First-principles data

Calculations on a Ga vacancy near the interface of SiO2 on the polar faces of GaN (0.6 Å into the GaN from interface 1, the Ga face, (0001), of GaN against SiO2, at a site bonded to 3 N + 1 O) with DFT-HSE06 (remark: one site in one model; includes a wider rearrangement of the stack; this method missed its lab check) yield an ε(+1/-2) − E_VBM, GaN of 2.67 eV, an energy from the +1/-2 defect transition level up to the GaN CBM of 0.54 eV, a Fermi level above the amorphous SiO2 VBM at which charge states +1 and -2 have equal formation energy of 3.71 eV and an EC − Et (+1/-2, a-SiO2) of 3.76 eV. With DFT-HSE06, we obtain for Ga on Si's site near the interface of Si3N4 on the polar faces of GaN (4.0 Å into the amorphous Si3N4 from interface 1, the Ga face, (0001), of GaN against Si3N4, at a site bonded to 4 N) (remark: one site in one model; a metastable level; the glass itself may hold the carrier; this method missed its lab check) an ε(0/-1) − E_VBM, GaN of 0.82 eV, an energy from the 0/-1 defect transition level up to the GaN CBM of 2.39 eV, a Fermi level above the amorphous Si3N4 VBM at which charge states 0 and -1 have equal formation energy of 0.41 eV and an EC − Et (0/-1, a-Si3N4) of 4.03 eV. With TASK, we obtain for S on N's site with added H near the interface of Al2O3 on GaN(0001) (Ga-face GaN(0001)/Al2O3, interface no. 1, 4.1 Å on the GaN side) (remark: one site in one model; its depth differs with its charge; the same calculation in HSE06 missed its lab check) an ε(+2/0) − E_VBM, GaN of 2.36 eV.